First-principles data

Compound & Symmetry & Theory & Energy of mixing from NaSrZnBi and NaSrZnAs in the F-43m structure [meV/atom] \\
\hline
Na3Sr3Zn3BiAs2 & Imm2, No. 44 & r2SCANh+SOC & -5.710 \\